Simulation summary

Task: estimate the DFT (PBEsol) result for a (100)-oriented Fe3Co2Pt4 surface in C2/m, No. 12 (thickness t = 7.9 Å).
Answer: mean distance to the nearest neighbour 2.506 Å, distance between the film's outermost nuclei 6.319 Å and shortest distance between two atoms 2.467 Å

Q: What does HSE06 hybrid DFT give for a (11-20)-oriented K2Pb2AsSb surface in P3m1, No. 156 (thickness t = 6.6 Å)?
A: The mean distance to the nearest neighbour is 2.999 Å, the distance between the film's outermost nuclei is 5.876 Å and the shortest distance between two atoms is 2.669 Å.

Task: estimate the r2SCAN meta-GGA result for a (100)-oriented Hf2WGa2 surface in P4/mbm, No. 127 (thickness t = 6.9 Å).
Answer: mean distance to the nearest neighbour 2.727 Å, distance between the film's outermost nuclei 6.180 Å and shortest distance between two atoms 2.662 Å

Q: What does r2SCAN meta-GGA give for a (110)-oriented Ca3Mg2Ag surface in P4/mmm, No. 123 (thickness t = 7.9 Å)?
A: The mean distance to the nearest neighbour is 3.213 Å, the distance between the film's outermost nuclei is 5.571 Å and the shortest distance between two atoms is 3.043 Å.

Q: What does DFT (PBEsol) give for a (0001) thin film of Gd2O3 (approximately 12 Å thick, with S on the outermost O sites)?
A: The mean distance to the nearest neighbour is 2.438 Å, the height between the outermost atoms is 11.62 Å and the distance from a replaced site to the nearest atom of the rest of the film is 2.579 Å.

Task: estimate the r2SCAN meta-GGA result for a (110)-oriented Na3BiO4 surface in P2/c, No. 13 (thickness t = 8.5 Å).
Answer: mean distance to the nearest neighbour 2.148 Å, distance between the film's outermost nuclei 7.620 Å and shortest distance between two atoms 2.036 Å

Q: What does DFT (PBEsol) give for a (010)-oriented ordered Bi2S1.5Se1.5 surface in Pmc21, No. 26 (thickness t = 11.5 Å)?
A: The mean distance to the nearest neighbour is 2.664 Å, the distance between the film's outermost nuclei is 10.53 Å and the shortest distance between two atoms is 2.552 Å.

Task: estimate the r2SCAN meta-GGA result for a (100)-oriented Fe4Ni5 surface in I4/mmm, No. 139 (thickness t = 7.5 Å).
Answer: mean distance to the nearest neighbour 2.419 Å, distance between the film's outermost nuclei 6.379 Å and shortest distance between two atoms 2.392 Å

Task: estimate the r2SCAN meta-GGA result for a (110)-oriented MgTiZn2 surface in Fm-3m, No. 225 (thickness t = 11.1 Å).
Answer: mean distance to the nearest neighbour 2.686 Å, distance between the film's outermost nuclei 9.424 Å and shortest distance between two atoms 2.611 Å

Task: estimate the r2SCAN meta-GGA result for a (010)-oriented Sr2IrAuIn4 surface in Amm2, No. 38 (thickness t = 4.5 Å).
Answer: mean distance to the nearest neighbour 2.780 Å, distance between the film's outermost nuclei 2.809 Å and shortest distance between two atoms 2.624 Å

Task: estimate the HSE06 hybrid DFT result for a (11-20)-oriented Ca2LaBiO6 surface in R-3, No. 148 (thickness t = 12.0 Å).
Answer: mean distance to the nearest neighbour 2.143 Å, distance between the film's outermost nuclei 10.60 Å and shortest distance between two atoms 1.987 Å

Task: estimate the r2SCAN meta-GGA result for a (110)-oriented Nb6CP2 surface in C2/m, No. 12 (thickness t = 6.3 Å).
Answer: mean distance to the nearest neighbour 2.284 Å, distance between the film's outermost nuclei 5.363 Å and shortest distance between two atoms 2.047 Å